W(Nb) in TaNbC2 in P-6m2 (site fraction 1/9) was studied in LDA, where its unit-cell parameter a equals 2.999 Å, its length of lattice vector c equals 5.683 Å, its mean dopant-site bond length (CN = 6) equals 2.202 Å and its relative change in mean atomic volume equals -0.556 %.
The (11-20) surface of AgAl3 in P-6m2 (10.1 Å film) was studied in LDA, where its E_vac − EF equals 4.11 eV.
Within PBEsol, a thin film exposing the (100) face of MnP (~10 Å thick, outermost P replaced by Te) is found to have an E_vac − EF of 4.50 eV.
A (11-20) film of Ce2NAs (about 8 Å thick (on the ordered crystal's own axes), with Y for the outermost Ce) was studied in r2SCAN, where its largest single-site spin moment (m_max) equals 0.703 μ_B.